DFT results

Formula; Space group; Method; Result
AgCu4Al3; P3m1; SevenNet-0 (machine-learned potential); "shear modulus (Hill average) 32.41 GPa; Young's modulus (Hill average) 88.52 GPa; elastic constant C11 140.5 GPa; elastic constant C12 87.58 GPa; elastic constant C13 86.53 GPa; elastic constant C33 194.6 GPa"
Bi3S6Sc; R-3; DFT (LDA); "shear modulus (Hill average) 15.35 GPa; Young's modulus (Hill average) 42.51 GPa; elastic constant C11 81.53 GPa; elastic constant C12 41.66 GPa"
BaSrCaLaTe4; P2/m; PET-OMAD-S (machine-learned potential); "shear modulus (Hill average) 18.91 GPa; Young's modulus (Hill average) 48.76 GPa; highest zone-centre vibration of the computed cell 173.8 cm⁻¹; energy of mixing from Ba2CaLaTe4 and Sr2CaLaTe4 in the P2/m structure 3.584 meV/atom; Poisson's ratio (Hill average) 0.289; longitudinal speed of sound in a polycrystal 3.431 km/s"
Sc6IrAs2; P-62m; PET-MAD-S 1.6 (machine-learned potential); "shear modulus (Hill average) 40.76 GPa; Young's modulus (Hill average) 105.0 GPa; elastic constant C11 141.8 GPa; elastic constant C12 73.94 GPa; elastic constant C13 58.28 GPa; elastic constant C33 99.04 GPa"
Au2BaSn; P63/mmc; PET-OMat-S (machine-learned potential); "shear modulus (Hill average) 15.35 GPa; Young's modulus (Hill average) 41.01 GPa; elastic constant C11 69.76 GPa; elastic constant C12 41.22 GPa; elastic constant C13 27.69 GPa; elastic constant C33 51.13 GPa"
Hf2N3Sc2; C2/m; MACE-MPA-0 (machine-learned potential); "shear modulus (Hill average) 107.6 GPa; Young's modulus (Hill average) 267.9 GPa; Poisson's ratio (Hill average) 0.244; longitudinal speed of sound in a polycrystal 6.035 km/s; transverse speed of sound in a polycrystal 3.511 km/s; elastic Debye temperature 489.7 K"
Ga3PtRu2; Cmmm; MACE-MPA-0 (machine-learned potential); "shear modulus (Hill average) 75.91 GPa; Young's modulus (Hill average) 202.9 GPa; Poisson's ratio (Hill average) 0.337; longitudinal speed of sound in a polycrystal 5.102 km/s; transverse speed of sound in a polycrystal 2.533 km/s; elastic Debye temperature 349.6 K"
MgSeSiTe3Tl2; Cm; DFT-HSE06; "shear modulus (Hill average) 10.84 GPa; Young's modulus (Hill average) 27.10 GPa; energy of mixing from MgTl2SiTe4 and MgTl2SiSe4 in the I-42m structure 2.650 meV/atom; Poisson's ratio (Hill average) 0.250; longitudinal speed of sound in a polycrystal 2.311 km/s; transverse speed of sound in a polycrystal 1.334 km/s"
PTaTi2; Cmcm; MACE-MPA-0 (machine-learned potential); "shear modulus (Hill average) 73.67 GPa; Young's modulus (Hill average) 194.9 GPa; Poisson's ratio (Hill average) 0.323; longitudinal speed of sound in a polycrystal 5.828 km/s; transverse speed of sound in a polycrystal 2.982 km/s; elastic Debye temperature 399.6 K"
Cu4Ru4V; I4/mmm; MACE-MPA-0 (machine-learned potential); "shear modulus (Hill average) 65.26 GPa; Young's modulus (Hill average) 176.7 GPa; elastic constant C11 303.4 GPa; elastic constant C12 131.1 GPa; elastic constant C13 169.8 GPa; elastic constant C33 259.9 GPa"
Al2As3B4PSb2; Cm; DFT-HSE06; "shear modulus (Hill average) 76.76 GPa; Young's modulus (Hill average) 184.4 GPa; energy of mixing from AlB2P2Sb and AlB2As2Sb in the P3m1 structure -23.32 meV/atom; Poisson's ratio (Hill average) 0.201; Vickers hardness (empirical estimate) 11.59 GPa; longitudinal speed of sound in a polycrystal 6.639 km/s"
PtRuScSn; I-4m2; PET-OMat-S (machine-learned potential); "shear modulus (Hill average) 73.24 GPa; Young's modulus (Hill average) 190.5 GPa; elastic constant C11 235.2 GPa; elastic constant C12 118.5 GPa; elastic constant C13 125.3 GPa; elastic constant C33 223.8 GPa"
In2Ir3V; P4/mmm; SevenNet-0 (machine-learned potential); "shear modulus (Hill average) 23.50 GPa; Young's modulus (Hill average) 67.64 GPa; elastic constant C11 196.1 GPa; elastic constant C12 179.8 GPa; elastic constant C13 208.2 GPa; elastic constant C33 246.5 GPa"
CuMn2Ti6V6; Fmmm; PET-OMat-S (machine-learned potential); "shear modulus (Hill average) 35.04 GPa; Young's modulus (Hill average) 97.20 GPa; highest zone-centre vibration of the computed cell 277.8 cm⁻¹; energy of mixing from Ti2V2Mn and Ti2V2Cu in the I4/mmm structure 6.351 meV/atom; Poisson's ratio (Hill average) 0.387; longitudinal speed of sound in a polycrystal 5.649 km/s"
Co5Ni2; C2/m; PET-OMat-S (machine-learned potential); "shear modulus (Hill average) 94.85 GPa; Young's modulus (Hill average) 240.2 GPa; Poisson's ratio (Hill average) 0.266; longitudinal speed of sound in a polycrystal 5.738 km/s; transverse speed of sound in a polycrystal 3.239 km/s; elastic Debye temperature 485.1 K"
Ba6Hf3O14Zr; Amm2; MACE-MPA-0 (machine-learned potential); "shear modulus (Hill average) 67.00 GPa; Young's modulus (Hill average) 170.5 GPa; highest zone-centre vibration of the computed cell 745.9 cm⁻¹; energy of mixing from Ba3Hf2O7 and Ba3Zr2O7 in the I4/mmm structure 0.473 meV/atom; Poisson's ratio (Hill average) 0.273; longitudinal speed of sound in a polycrystal 5.495 km/s"
SeZr; P63/mmc; PET-OMat-S (machine-learned potential); "shear modulus (Hill average) 85.76 GPa; Young's modulus (Hill average) 208.5 GPa; elastic constant C11 203.1 GPa; elastic constant C12 75.03 GPa; elastic constant C13 74.39 GPa; elastic constant C33 251.8 GPa"
Cd2Hg3Te5; Imm2; MACE-MPA-0 (machine-learned potential); "shear modulus (Hill average) 13.40 GPa; Young's modulus (Hill average) 35.71 GPa; Poisson's ratio (Hill average) 0.332; longitudinal speed of sound in a polycrystal 2.845 km/s; transverse speed of sound in a polycrystal 1.426 km/s; elastic Debye temperature 143.0 K"
HgSe4Zn3; Cm; MACE-MPA-0 (machine-learned potential); "shear modulus (Hill average) 20.01 GPa; Young's modulus (Hill average) 53.14 GPa; highest zone-centre vibration of the computed cell 198.1 cm⁻¹; energy of mixing from ZnSe and HgSe in the P63mc structure 20.62 meV/atom; Poisson's ratio (Hill average) 0.328; longitudinal speed of sound in a polycrystal 3.663 km/s"
Br3ClGeRb2; Immm; PET-MAD-S 1.6 (machine-learned potential); "shear modulus (Hill average) 8.24 GPa; Young's modulus (Hill average) 21.62 GPa; Poisson's ratio (Hill average) 0.311; longitudinal speed of sound in a polycrystal 2.929 km/s; transverse speed of sound in a polycrystal 1.533 km/s; elastic Debye temperature 156.0 K"
Ag2Co5CuNi4; Cm; EAM (force field); "shear modulus (Hill average) 41.24 GPa; Young's modulus (Hill average) 112.2 GPa; highest zone-centre vibration of the computed cell 292.2 cm⁻¹; Poisson's ratio (Hill average) 0.360; longitudinal speed of sound in a polycrystal 4.556 km/s; transverse speed of sound in a polycrystal 2.133 km/s"
Ca4GeTe4Se; I4; PET-OMAD-S (machine-learned potential); "shear modulus (Hill average) 24.52 GPa; Young's modulus (Hill average) 61.00 GPa; elastic constant C11 92.34 GPa; elastic constant C12 19.99 GPa; elastic constant C13 11.83 GPa; elastic constant C33 86.18 GPa"
PdPt3V2; Cmmm; MACE-MPA-0 (machine-learned potential); "shear modulus (Hill average) 106.2 GPa; Young's modulus (Hill average) 275.3 GPa; Poisson's ratio (Hill average) 0.296; longitudinal speed of sound in a polycrystal 4.952 km/s; transverse speed of sound in a polycrystal 2.668 km/s; elastic Debye temperature 361.9 K"
Na3Sr3AsSb2; P-62m; PET-MAD-S 1.6 (machine-learned potential); "shear modulus (Hill average) 23.80 GPa; Young's modulus (Hill average) 57.01 GPa; elastic constant C11 57.82 GPa; elastic constant C12 16.54 GPa; elastic constant C13 16.20 GPa; elastic constant C33 70.60 GPa"